According to PBE0@PBE, CuPt-type InGaP2(11-20) (t_film = 4.0 Å) has an ionization potential of 6.32 eV.
According to PET-OMat-S+D3(BJ) (machine-learned potential), rhombohedral Cd3HgSTe3 (No. 160) has a bulk modulus of 36 GPa.
According to DFT (PBE), the (11-20) surface of rhombohedral Bi (R-3m) (9.2 Å film) has a computed band gap of 0.00 eV. In experiments on bulk Bi (R-3m), the smallest direct gap is 0.01 eV (semimetal, gap at L point, approximate).
At the DFT-LDA level, triclinic Pd4Te3SeS4 (No. 1) (remark: doubtful: the gap is so narrow that the bands may be inverted) shows a mean electron mass of 0.45 electron masses.
According to DFT (r2SCAN), orthorhombic LiH2N (No. 70) has a mean electronic relative permittivity of 2.594 and a long-wavelength refractive index (mean over directions) of 1.611.
According to DFT (r2SCAN), tetragonal Ag2NiSn(100) (No. 129) (t_film = 8.4 Å) has a work function of 4.41 eV.
According to DFT (PBEsol), rhombohedral InGaZnO4(11-20) (No. 160) (t_film = 5.0 Å) (remark: doubtful: the cells may differ in a second way, such as a distortion that only some of them made, so their differences needn't come from the stated change) has an electron affinity of 4.74 eV.
At the MACE-MPA-0 (machine-learned potential) level, monoclinic Ir2PdNiSi3Ge (No. 6) shows a shear modulus (Hill average) of 72.78 GPa, a Young's modulus (Hill average) of 191.5 GPa, a highest zone-centre vibration of the computed cell of 392.0 cm⁻¹, an energy of mixing from Ir2PdNiSi4 and Ir2PdNiGe4 in the Pm structure of 11.33 meV/atom, a Poisson's ratio (Hill average) of 0.315 and a longitudinal speed of sound in a polycrystal of 5.146 km/s.
At the DFT (PBEsol) level, monoclinic SnC2Si2 (No. 8) shows an energy of formation of 0.49 eV per atom.
At the DFT (r2SCAN) level, a B substitutional on Si in rhombohedral Mg2SnSiO6 (No. 146) (sublattice concentration 1/4) shows a substitution energy of 4.40 eV.
At the HSE06@PBE level, orthorhombic Ga5P4Sb(100) (No. 44) (t_film = 4.0 Å) shows a computed smallest direct gap of 2.365 eV.
At the DFT (PBEsol) level, a S substitutional on N (next to 3 Nb and 3 Ta) in monoclinic TaNb2N3 (No. 8) (sublattice concentration 1/18) shows a lattice constant a of 7.713 Å, a lattice constant b of 2.955 Å, a lattice constant c of 5.871 Å, a mean distance from the doped site to its 6 nearest neighbours of 2.333 Å and a change in volume per atom of 2.355 %.
At the DFT (PBE) level, monoclinic Mg3Zn2O5(100) (No. 12) (t_film = 8.7 Å) shows a surface energy of 2.32 J/m².
At the rev-vdW-DF2 level, rhombohedral GeSb2Se2Te2 (No. 160) (remark: without LO-TO splitting) shows a top optical phonon of 181 cm⁻¹.
At the PBE+D3(BJ) level, trigonal MoSSe (No. 164) shows an energy of formation of -0.84 eV per atom.
At the DFT (PBEsol) level, a film with its surfaces parallel to the (10-10) planes of CaLi2 (approx. thickness 11 Å, Sr instead of the outermost Ca) shows a mean distance to the nearest neighbour of 3.160 Å, a height between the outermost atoms of 9.187 Å and a distance from a replaced site to the nearest atom of the rest of the film of 3.553 Å.
At the DFT (PBE) level, orthorhombic Si3GeSn2(100) (No. 44) (film thickness: 8.2 Å, termination: H) (remark: doubtful: it includes the strain energy of another functional's geometry) shows a surface energy relative to the bulk and H2 molecules of 0.064 J/m².
At the hybrid DFT (HSE06) level, trigonal Al7InN8 (No. 156) shows a computed band gap of 4.52 eV.
At the DFT (PBE) level, trigonal WMoN2 (No. 156) (remark: doubtful: it includes the strain energy of another functional's geometry) shows an energy of formation of -0.12 eV per atom.
At the AM05 level, a neutral vacancy on the Ba sublattice in monoclinic BaS2 (No. 15) (24-atom supercell, S-rich conditions) (remark: doubtful: it includes the strain energy of another functional's geometry) shows a defect formation energy of 2.07 eV.
At the DFT (r2SCAN) level, a neutral vacancy on the Te sublattice (next to 1 S) in a sheet of Hf2Te3S3 (simulation box of 32 atoms) shows a work function of 5.24 eV.
According to DFT (PBEsol), orthorhombic Au2Ag7Sn3 (No. 38) has a lattice constant a of 9.385 Å, a lattice constant b of 3.022 Å, a lattice constant c of 15.91 Å, a density of 11.08 g/cm³, a mean distance to the nearest neighbour of 2.877 Å and a mean distance from Sn to its 12 nearest neighbours of 3.034 Å.
According to PBE+D3(BJ), a neutral B vacancy (site 1 of 3) in AlBN2 (Cm) (36-atom cell) has a largest spin moment on one atom of 0.456 μB.
According to r²SCAN+rVV10, cubic Fe(001) (No. 225) (t_film = 3.4 Å) (remark: doubtful: it includes the strain energy of another functional's geometry) has a surface energy of 3.81 J/m². Experimentally, Fe (δ, Im-3m) has a mean surface energy of 2.22 J/m² (high temperature, near melting point).